[PBEsol] MgPtO3 (space group R3c), Cu substituting for Mg, 1 in 8 (remark: doubtful): extinction coefficient at 589 nm = 1.304